Formula	Case	Method	Remark	Result
CoSi₂ growth by thermal ALD from Co(C5H5)(CO)2 and then SiH₃N(CH₃)₂ on CoSi₂(110) with Co/Si termination	doses: 10 Pa for 2 s then 100 Pa for 10 s, with 5 s purges	a mean-field microkinetic model on RPBE//rev-vdW-DF2 (worse than guessing on published processes)	this model missed its lab check; the precursor already loosens a ligand as it lands; the model has no sink for the precursor's carbon, so any that stays limits growth; no growth of CoSi2, with solid C favoured; that may be false, as this functional puts deposition too far uphill	net areal density of Co atoms added per cycle at 100 °C 0.00 atoms/nm²; net areal density of Si atoms added per cycle at 100 °C 0.00 atoms/nm²; net areal density of Co atoms added per cycle at 200 °C 0.00 atoms/nm²; net areal density of Si atoms added per cycle at 200 °C 0.00 atoms/nm²; net areal density of Co atoms added per cycle at 300 °C 0.00 atoms/nm²; net areal density of Si atoms added per cycle at 300 °C 0.0098 atoms/nm²
thermal ALD of Co on Co(0001) from Co(tmeda)Cl2, then AlH3(N(CH3)3)	doses: 10 Pa for 2 s then 100 Pa for 10 s, with 5 s purges, tmeda: tetramethylethylenediamine	a mean-field microkinetic model on optB88-vdW//rev-vdW-DF2 (worse than guessing on published processes)	this model missed its lab check; the model has no sink for the precursor's carbon, so any that stays limits growth; some by-products' volatility is assumed; saturation is unsure, as dense layers rebuild the surface; the cycles deposit an excess of the co-reactant's metal, with solid AlN favoured; the co-reactant alone keeps depositing its own metal	net areal density of Co atoms added per cycle at 100 °C 0.00 atoms/nm²